Calculated properties

When rutile TiO2 with 1 Al for Ti and 1 interstitial Li in 8 formula units (lowest arrangement found, stress-free, space group P1, the ideal rutile cell's axes a ≤ b, single domain at 0 K and fixed strain) is calculated with DFT (PBEsol) (remark: the same calculation in r2SCAN+rVV10 missed its lab check; the cell is polar, so this may be a frozen ferroelectric's response; undoped rutile TiO2 comes out much too soft), the average static permittivity ⟨εs⟩ is 80.0, the static relative permittivity along the a axis is 53.8, the static permittivity in the b direction is 68.5 and the c-axis static dielectric constant is 118. When ZrO₂:Y (Pca2₁, 6.25% cation-site substitution, 1.56% of O sites vacant for charge balance) ((001) film, -2% epitaxial strain, one Zr₃₀Y₂O₆₃ SQS supercell) is calculated with DFT (PBEsol) (remark: not checked against measurements), the tr(ε^S)/3 (static, relative) is 25.2, the through-thickness static dielectric constant at fixed strain is 29.0, the mean electronic dielectric constant is 5.43, the εa at fixed strain (static, long axis) is 21.0, the ε22(0), electronic plus ionic, at fixed strain is 25.7 and the εcc(0) at fixed strain, c being the polar axis is 29.0. When (Y, F) co-doped rutile TiO₂ with 1 Y replacing Ti and 1 F replacing O in 16 formula units (lowest-energy configuration found, relaxed at zero stress, space group Cm, ideal rutile axes a ≤ b, single domain, clamped, 0 K) is calculated with DFT (LDA) (remark: the same calculation in r2SCAN+rVV10 missed its lab check; the rutile cell can't hold a distortion that may lower it; functionals disagree on how polar it is; the cell is polar, so this may be a frozen ferroelectric's response; undoped rutile TiO2 comes out much too soft), the average static permittivity ⟨εs⟩ is 404, the static relative permittivity along the a axis is 288, the static permittivity in the b direction is 288 and the c-axis static dielectric constant is 640. We ran DFT (LDA) on tetragonal (P42/nmc) Hf0.5Zr0.5O2 with Al on 6.25% of the cation sites and compensating vacancies on 1.56% of the O sites (clamped to the polar phase's (001) plane at -2% biaxial strain, in its own lowest orientation, one quasi-random Hf15Zr15Al2O63 cell) (remark: the same calculation in r2SCAN+rVV10 missed its lab check; functionals disagree widely) and found that its tr(ε^S)/3 (static, relative) is 34.2, its clamped static out-of-plane κ for a fourfold axis lying in the film plane is 42.4, its lowest principal static κ at fixed strain is 20.2, its middle principal static relative permittivity at fixed strain is 39.5 and its largest eigenvalue of the static dielectric tensor at fixed strain is 42.7. We ran DFT (r2SCAN) on HfO₂ in the tetragonal P42/nmc phase (film constrained in plane to the (111) net of the polar phase, biaxially strained by 0%, in its own energetically favored orientation) (remark: the same calculation in r2SCAN+rVV10 missed its lab check; functionals disagree widely) and found that its tr(ε^S)/3 (static, relative) is 129.8, its static ε^S33 in the film frame, fourfold axis at ~55° to the film normal is 168.5, its lowest principal static κ at fixed strain is 16.7, its middle principal static relative permittivity at fixed strain is 126.6 and its largest eigenvalue of the static dielectric tensor at fixed strain is 245.9. We ran DFT (PBEsol) on a superlattice of alternating (111) layers of perovskite SrTiO₃ and LaScO₃ (2 and 2 cation planes in turn, stress-free, space group P1, pseudocubic axes a ≤ b ≤ c, single domain at 0 K and fixed strain) (remark: the same calculation in r2SCAN+rVV10 missed its lab check; the cell is polar, so this may be a frozen ferroelectric's response; omits the quantum motion that keeps real SrTiO3 non-polar) and found that its average static permittivity ⟨εs⟩ is 52.0, its ε⊥(ω = 0) normal to the layers is 52.9, its static relative permittivity along the a axis is 52.7, its static permittivity in the b direction is 50.9 and its c-axis static dielectric constant is 52.5. When CaTiO₃ in the perovskite structure with 1 La and 1 Ga substituting for Ca and Ti, respectively, per 8 f.u. (one quasi-random atomic arrangement, lattice vectors frozen at their stress-free values, symmetry P1, pseudo-cubic axes a, b, c from shortest to longest, one domain at 0 K) is calculated with r²SCAN+rVV10 with PBEsol's Born charges and ε∞ (remark: this method missed its lab check; the cell is polar, so this may be a frozen ferroelectric's response; r2SCAN+rVV10 overestimates undoped CaTiO3's permittivity), the average static permittivity ⟨εs⟩ is 167, the static relative permittivity along the a axis is 121, the static permittivity in the b direction is 213 and the c-axis static dielectric constant is 168. When (Al,Ge):HfO₂, tetragonal P42/nmc, 12.5% Al plus 6.25% Ge cation-site substitution with compensating vacancies on 3.12% of O sites (relaxed lattice parameters and positions (zero stress), one Hf₂₆Al₄Ge₂O₆₂ SQS, no configurational averaging) is calculated with DFT (r2SCAN) (remark: the same calculation in r2SCAN+rVV10 missed its lab check; the tetragonal cell is distorted, and is tetragonal only on average), the tr(ε^S)/3 (static, relative) is 22.7, the lowest principal static κ at fixed strain is 18.6, the middle principal static relative permittivity at fixed strain is 23.0 and the largest eigenvalue of the static dielectric tensor at fixed strain is 26.4. When Ba-substituted m-phase ZrO₂ (P21/c) with a Ba cation fraction of 3.12% and a compensating O-vacancy fraction of 1.56% (lattice-matched to the polar phase's (001) plane under -2% biaxial strain, own minimum-energy orientation, cation disorder from a single Zr₃₁BaO₆₃ SQS) is calculated with DFT (LDA) (remark: not checked against measurements), the tr(ε^S)/3 (static, relative) is 18.9, the zero-frequency out-of-plane permittivity, strain-clamped, with the long axis along the film normal and an in-plane twofold axis is 16.3, the mean electronic dielectric constant is 5.32, the lowest principal static κ at fixed strain is 16.0, the middle principal static relative permittivity at fixed strain is 19.8 and the largest eigenvalue of the static dielectric tensor at fixed strain is 20.8. When Hf₀.₅Zr₀.₅O₂ in the tetragonal P42/nmc phase (lattice-matched to the polar phase's (011) plane under -1% biaxial strain, own minimum-energy orientation, cation disorder from a single Hf₁₆Zr₁₆O₆₄ SQS) is calculated with DFT (PBEsol) (remark: the same calculation in r2SCAN+rVV10 missed its lab check; functionals disagree widely), the tr(ε^S)/3 (static, relative) is 81.6, the clamped static out-of-plane κ for a fourfold axis lying in the film plane is 169.2, the lowest principal static κ at fixed strain is 18.8, the middle principal static relative permittivity at fixed strain is 56.8 and the largest eigenvalue of the static dielectric tensor at fixed strain is 169.2. We ran DFT (LDA) on TiO₂ in the rutile structure with Al on 2 of the Ti sites and 1 O site left vacant in 8 formula units (most energetically favorable configuration examined, (110) film with -2% biaxial misfit strain, symmetry Cm, ideal rutile parent-cell axes a ≤ b, constant-strain monodomain response at 0 K) (remark: the same calculation in r2SCAN+rVV10 missed its lab check; undoped rutile TiO2 comes out much too soft) and found that its average static permittivity ⟨εs⟩ is 27.1, its out-of-plane static κ is 25.0, its static relative permittivity along the a axis is 22.7, its static permittivity in the b direction is 22.7 and its c-axis static dielectric constant is 35.9. We ran DFT (PBEsol) on ZrO₂:Er (Pca2₁, 6.25% cation-site substitution, 1.56% of O sites vacant for charge balance) ((111) film, -2% epitaxial strain, one Zr₃₀Er₂O₆₃ SQS supercell) (remark: not checked against measurements) and found that its tr(ε^S)/3 (static, relative) is 25.5, its through-thickness static dielectric constant at fixed strain is 26.1, its mean electronic dielectric constant is 5.43, its εa at fixed strain (static, long axis) is 21.3, its ε22(0), electronic plus ionic, at fixed strain is 26.5 and its εcc(0) at fixed strain, c being the polar axis is 28.8. When monoclinic (P21/c) HfO2 with P on 12.5% of the cation sites and compensating vacancies on 3.12% of the cation sites (stress-free, one quasi-random Hf27P4O64 cell) is calculated with DFT (LDA), the tr(ε^S)/3 (static, relative) is 16.8, the lowest principal static κ at fixed strain is 14.6, the middle principal static relative permittivity at fixed strain is 16.5 and the largest eigenvalue of the static dielectric tensor at fixed strain is 19.3. When tetragonal Hf₀.₅Zr₀.₅O₂ in P42/nmc with Ge at 3.12% of the cation sites and uncompensated O vacancies at 1.56% of the O sites (relaxed lattice parameters and positions (zero stress), one Zr₁₆Hf₁₅GeO₆₃ SQS, no configurational averaging) is calculated with DFT (PBEsol) (remark: the same calculation in r2SCAN+rVV10 missed its lab check; functionals disagree widely), the tr(ε^S)/3 (static, relative) is 71.8, the lowest principal static κ at fixed strain is 20.5, the middle principal static relative permittivity at fixed strain is 80.2 and the largest eigenvalue of the static dielectric tensor at fixed strain is 114.7. When polar orthorhombic (Pca21) ZrO2 with Al on 6.25% of the cation sites and compensating vacancies on 1.56% of the O sites ((001) film at -3% biaxial strain, one quasi-random Zr30Al2O63 cell) is calculated with DFT (r2SCAN) (remark: not checked against measurements), the tr(ε^S)/3 (static, relative) is 26.4, the through-thickness static dielectric constant at fixed strain is 34.3, the mean electronic dielectric constant is 4.95, the εa at fixed strain (static, long axis) is 20.5, the ε22(0), electronic plus ionic, at fixed strain is 24.5 and the εcc(0) at fixed strain, c being the polar axis is 34.3. We ran DFT (r2SCAN) on tetragonal (P42/nmc) ZrO₂ co-doped with 12.5 at.% Lu and 12.5 at.% Ta (cation basis) (relaxed lattice parameters and positions (zero stress), one Zr₂₄Lu₄Ta₄O₆₄ SQS, no configurational averaging) (remark: the same calculation in r2SCAN+rVV10 missed its lab check) and found that its tr(ε^S)/3 (static, relative) is 39.6, its lowest principal static κ at fixed strain is 22.0, its middle principal static relative permittivity at fixed strain is 47.6 and its largest eigenvalue of the static dielectric tensor at fixed strain is 49.3. We ran hybrid DFT (HSE06) on germanium-doped monoclinic Hf₀.₅Zr₀.₅O₂, S.G. P21/c, 3.12% cation-site doping, 3.12% of O sites vacant and uncompensated (relaxed lattice parameters and positions (zero stress), one Zr₁₆Hf₁₅GeO₆₂ SQS, no configurational averaging) (remark: not checked against measurements) and found that its tr(ε^S)/3 (static, relative) is 18.4, its mean electronic dielectric constant is 4.52, its lowest principal static κ at fixed strain is 15.4, its middle principal static relative permittivity at fixed strain is 18.7 and its largest eigenvalue of the static dielectric tensor at fixed strain is 21.0. When tetragonal (P42/nmc) Hf₀.₅Zr₀.₅O₂:Ga with Ga at a cation-site fraction of 6.25% and compensating V_O at an O-site fraction of 1.56% (relaxed lattice parameters and positions (zero stress), one Hf₁₅Zr₁₅Ga₂O₆₃ SQS, no configurational averaging) is calculated with DFT (r2SCAN) (remark: the same calculation in r2SCAN+rVV10 missed its lab check; the tetragonal cell is distorted, and is tetragonal only on average; linear only in small fields), the tr(ε^S)/3 (static, relative) is 41.8, the lowest principal static κ at fixed strain is 19.1, the middle principal static relative permittivity at fixed strain is 46.1 and the largest eigenvalue of the static dielectric tensor at fixed strain is 60.2. We ran r²SCAN+rVV10 on monoclinic (P21/c) ZrO2 with La on 12.5% of the cation sites and compensating vacancies on 3.12% of the O sites, with the dopants filling adjacent cation planes in turn, normal to the polar phase's c axis (stress-free, Zr28La4O62 cell) and found that its tr(ε^S)/3 (static, relative) is 22.0, its lowest principal static κ at fixed strain is 18.7, its middle principal static relative permittivity at fixed strain is 23.0 and its largest eigenvalue of the static dielectric tensor at fixed strain is 24.3. When Hf₀.₅Zr₀.₅O₂:Y (Pca2₁, 6.25% cation-site substitution, 1.56% of O sites vacant for charge balance) ((001) film, -2% epitaxial strain, one Hf₁₅Zr₁₅Y₂O₆₃ SQS supercell) is calculated with DFT (r2SCAN) (remark: not checked against measurements), the tr(ε^S)/3 (static, relative) is 22.0, the through-thickness static dielectric constant at fixed strain is 24.6, the mean electronic dielectric constant is 4.81, the εa at fixed strain (static, long axis) is 19.0, the ε22(0), electronic plus ionic, at fixed strain is 22.5 and the εcc(0) at fixed strain, c being the polar axis is 24.6. When monoclinic (P21/c) Hf0.25Zr0.75O2 with Ge on 3.12% of the cation sites (stress-free, one quasi-random Zr24Hf7GeO64 cell) is calculated with DFT (r2SCAN), the tr(ε^S)/3 (static, relative) is 19.6, the lowest principal static κ at fixed strain is 16.4, the middle principal static relative permittivity at fixed strain is 20.2 and the largest eigenvalue of the static dielectric tensor at fixed strain is 22.2. When HfO₂:Al (Pca2₁, 12.5% cation-site substitution, 3.12% of O sites vacant for charge balance) ((001) film, -2% epitaxial strain, one Hf₂₈Al₄O₆₂ SQS supercell) is calculated with r²SCAN+rVV10 (remark: not checked against measurements; a more distorted form of the stress-free polar phase is lower), the tr(ε^S)/3 (static, relative) is 21.3, the through-thickness static dielectric constant at fixed strain is 24.7, the mean electronic dielectric constant is 4.54, the εa at fixed strain (static, long axis) is 17.5, the ε22(0), electronic plus ionic, at fixed strain is 21.9 and the εcc(0) at fixed strain, c being the polar axis is 24.7. We ran r²SCAN+rVV10 on polar orthorhombic (Pca21) Hf₀.₅Zr₀.₅O₂ with Si on 6.25% of the cation sites ((001) film, -3% epitaxial strain, one Hf₁₅Zr₁₅Si₂O₆₄ SQS supercell) (remark: not checked against measurements) and found that its tr(ε^S)/3 (static, relative) is 21.5, its through-thickness static dielectric constant at fixed strain is 24.5, its mean electronic dielectric constant is 4.84, its εa at fixed strain (static, long axis) is 18.8, its ε22(0), electronic plus ionic, at fixed strain is 21.2 and its εcc(0) at fixed strain, c being the polar axis is 24.5. When Ga-substituted m-phase Hf₀.₅Zr₀.₅O₂ (P21/c) with a Ga cation fraction of 6.25% and a compensating O-vacancy fraction of 1.56% (lattice-matched to the polar phase's (111) plane under -2% biaxial strain, own minimum-energy orientation, cation disorder from a single Hf₁₅Zr₁₅Ga₂O₆₃ SQS) is calculated with r²SCAN+rVV10 (remark: not checked against measurements; the monoclinic phase is strongly distorted), the tr(ε^S)/3 (static, relative) is 22.5, the static permittivity normal to the film at fixed strain, with its long axis at about 55° to the film's normal, its twofold axis at about 55° to the film's normal and the normal within its acute angle is 20.0, the mean electronic dielectric constant is 4.67, the lowest principal static κ at fixed strain is 16.2, the middle principal static relative permittivity at fixed strain is 22.0 and the largest eigenvalue of the static dielectric tensor at fixed strain is 29.3. We ran DFT (PBEsol) on polar orthorhombic (Pca21) ZrO₂ with Mg on 3.12% of the cation sites and Nb on 6.25% of the cation sites (relaxed lattice parameters and positions (zero stress), one Zr₂₉Nb₂MgO₆₄ SQS, no configurational averaging) and found that its tr(ε^S)/3 (static, relative) is 27.2, its εa at fixed strain (static, long axis) is 23.3, its ε22(0), electronic plus ionic, at fixed strain is 30.0 and its εcc(0) at fixed strain, c being the polar axis is 28.4. We ran hybrid DFT (HSE06) on monoclinic (P21/c) ZrO₂ with Y on 6.25% and Gd on 6.25% of cation sites and compensating vacancies on 3.12% of O sites (relaxed lattice parameters and positions (zero stress), one Zr₂₈Y₂Gd₂O₆₂ SQS, no configurational averaging) and found that its tr(ε^S)/3 (static, relative) is 19.2, its lowest principal static κ at fixed strain is 16.8, its middle principal static relative permittivity at fixed strain is 19.6 and its largest eigenvalue of the static dielectric tensor at fixed strain is 21.2. We ran DFT (PBEsol) on Hf₀.₅Zr₀.₅O₂:Ba (Pca2₁, 3.12% cation-site substitution, 1.56% of O sites vacant for charge balance) ((111) film, +3% epitaxial strain, one Zr₁₆Hf₁₅BaO₆₃ SQS supercell) (remark: not checked against measurements) and found that its tr(ε^S)/3 (static, relative) is 29.8, its through-thickness static dielectric constant at fixed strain is 27.1, its mean electronic dielectric constant is 5.27, its εa at fixed strain (static, long axis) is 23.9, its ε22(0), electronic plus ionic, at fixed strain is 31.8 and its εcc(0) at fixed strain, c being the polar axis is 33.6. We ran r²SCAN+rVV10 with PBEsol's Born charges and ε∞ on an anatase TiO₂ supercell of 8 formula units with 2 Ti replaced by Sc and 2 H added interstitially (most stable configuration found, cell and ions fully relaxed, P1̄ symmetry, ideal anatase axes (a ≤ b), single-domain response at fixed strain, T = 0 K) (remark: this method missed its lab check) and found that its average static permittivity ⟨εs⟩ is 36.7, its static relative permittivity along the a axis is 45.5, its static permittivity in the b direction is 46.3 and its c-axis static dielectric constant is 18.3. We ran DFT (LDA) on polar orthorhombic (Pca21) ZrO₂ with In on 6.25% of the cation sites and Ta on 6.25% of the cation sites (relaxed lattice parameters and positions (zero stress), one Zr₂₈In₂Ta₂O₆₄ SQS, no configurational averaging) and found that its tr(ε^S)/3 (static, relative) is 24.5, its εa at fixed strain (static, long axis) is 21.3, its ε22(0), electronic plus ionic, at fixed strain is 26.8 and its εcc(0) at fixed strain, c being the polar axis is 25.5. We ran r²SCAN+rVV10 on La-substituted m-phase HfO₂ (P21/c) with a La cation fraction of 6.25% and a compensating O-vacancy fraction of 1.56% (lattice-matched to the polar phase's (001) plane under -3% biaxial strain, own minimum-energy orientation, cation disorder from a single Hf₃₀La₂O₆₃ SQS) (remark: not checked against measurements) and found that its tr(ε^S)/3 (static, relative) is 17.2, its zero-frequency out-of-plane permittivity, strain-clamped, with the long axis along the film normal and an in-plane twofold axis is 15.6, its mean electronic dielectric constant is 4.64, its lowest principal static κ at fixed strain is 15.1, its middle principal static relative permittivity at fixed strain is 17.8 and its largest eigenvalue of the static dielectric tensor at fixed strain is 18.6. We ran DFT (r2SCAN) on polar orthorhombic (Pca21) ZrO₂ with Ti on 6.25% of the cation sites ((111) film, -2% epitaxial strain, one Zr₃₀Ti₂O₆₄ SQS supercell) (remark: not checked against measurements) and found that its tr(ε^S)/3 (static, relative) is 26.3, its through-thickness static dielectric constant at fixed strain is 27.9, its mean electronic dielectric constant is 5.16, its εa at fixed strain (static, long axis) is 22.3, its ε22(0), electronic plus ionic, at fixed strain is 27.9 and its εcc(0) at fixed strain, c being the polar axis is 28.7. When the anatase polymorph of TiO₂ with 1 Bi and 1 Ta incorporated substitutionally at Ti sites for every 8 formula units (most stable ordering identified (P1), optimized at zero stress, undistorted anatase axes labeled so that a ≤ b, single-domain state at 0 K and fixed strain) is calculated with DFT (LDA) (remark: the same calculation in r2SCAN+rVV10 missed its lab check; the cell is polar, so this may be a frozen ferroelectric's response), the average static permittivity ⟨εs⟩ is 64.5, the static relative permittivity along the a axis is 45.1, the static permittivity in the b direction is 121 and the c-axis static dielectric constant is 27.3.